PET-OMAD-S+D3(BJ) (machine-learned potential) predicts that Sc$_3$InAlN$_5$ (space group Cm, no. 8) has an energy of formation of -1.55 eV/atom.
r2SCANh predicts that Ge$_4$ScBi$_3$Te$_{10}$ (space group Pm, no. 6) ((001)-plane biaxial strain: +1.5%, cell clamped out of plane) (remark: doubtful: the step to a band edge, which was taken from another method's bands, may not hold here) has a calculated band gap of 1.06 eV.
DFT-PBE predicts that Ti$_2$Mn$_6$B$_5$ (space group R-3m, no. 166) has a largest spin moment on one atom of 0.000 μB.
DFT-PBEsol gives WN (space group P6$_3$/mmc, no. 194) a density of states within about 0.2 eV of the Fermi level of 0.390 states/eV per atom and a mean Fermi velocity of 8.187 10⁵ m/s.